First-principles data

* a shorted capacitor of wurtzite AlN (0001) between Ag(001) electrodes, 8 cation planes thick, fcc Ag strained to fit the film, abrupt single-domain model: TASK on r²SCAN+rVV10 geometries (remark: the same calculation in r2SCAN+rVV10 missed its lab check; the electrode is strained by up to 7.0%; an electrode reconstructed; includes any change in the interface's bonding) switching-induced shift of the electron injection barrier (P away from minus toward the electrode) 1.71 eV
* hydroxylated monoclinic HfO2(001), with 7.6 bridging OH per nm², then modified (OH replaced by Cl: 1.9 per nm²), recoil ejection of HfCl from the surface, one trajectory at 0 K in a 1.06 nm² cell, HfCl recoiling as a unit along the outward normal with 20.37 eV, with 5 Hf-O bonds to the surface and Hf 2.25 Å under the highest atom, departing fragment: kicked atoms with clinging ligands, less any broken away: r²SCAN molecular dynamics (remark: may be off, as the trajectory didn't conserve energy well) F_restore on the departing fragment, t = 301.93 fs -0.69 eV/Å
* α-cristobalite SiO2(101) with a single-silanol density of 4.9 nm⁻², band of the Hf-O stretch of OH bonded to Hf (one mode per cell) at the reacting site after the step O-Hf(NEtMe)(OH)2* + H2O → O-Hf(OH)3* + HNEtMe (earlier: Hf(NEtMe)4 binds at O-H and loses NEtMe as HNEtMe, then H2O replaces the grafted group's NEtMe with OH, releasing HNEtMe (twice)), 1.6 nm² per periodic cell: rev-vdW-DF2 (remark: such values missed their lab check in r2SCAN+rVV10; the product may have lower forms) harmonic vibrational frequency 681 cm^-1
* OH/NH-terminated β-Si3N4(0001) (6.0/6.0 per nm²) after swapping 0.7 OH per nm² for Br, 1.50 nm² slab cell: HSE06//r²SCAN+rVV10 (remark: the starting surface has a lower form) vacuum-referenced VBM of the slab's upper half -7.37 eV, E_CBM − E_vac for the slab's top half -1.27 eV